DFT results

C dangling bond (backed by three Si, a C adatom over a second-layer C) with added NH2 near the interface of SiO2 on the polar faces of 4H-SiC, 0.4 Å into the amorphous SiO2 from interface 1, the Si face, (0001), of 4H-SiC against SiO2; HSE06 hybrid DFT (remark: one site in one model; shallow levels aren't counted; a lower structure may be missing; the passivant also bonds to other atoms; the defect moves or rebonds away from this site; its depth differs with its charge); equilibrium charge state for E_F = E_VBM of 4H-SiC 2 e; thermodynamically stable charge state with the Fermi level at the 4H-SiC CBM 0.00 e